Simulation summary

Task: estimate the ωB97M-V/SMD//B3LYP-D4 with no outer waters result for the [Ru(C2H5O7P2)(H2O)4] species in an aqueous medium (octahedral, doublet, ligand bound by 2 phosphoryl O, protonated at alcohol O and phosphoryl O; ligand, in any protonation state: 1-hydroxyethane-1,1-diphosphonate).
Answer: E_HOMO -9.398 eV, LUMO eigenvalue (state may have diffuse character) -0.892 eV, continuum solvation free energy ΔG_solv -339.8 kJ/mol and total dipole μ_tot 26.63 D

Q: What does ωB97M-V/SMD//B3LYP-D4 with no outer waters give for aqueous [Cu(H2NSO3)(H2O)5]⁺ (octahedral, doublet, ligand bound by 1 amide N; ligand, in any protonation state: sulfamate)?
A: The E_HOMO is -10.714 eV, the LUMO eigenvalue (state may have diffuse character) is -1.065 eV, the continuum solvation free energy ΔG_solv is -456.1 kJ/mol and the molecular dipole moment referenced to the center of mass is 24.36 D.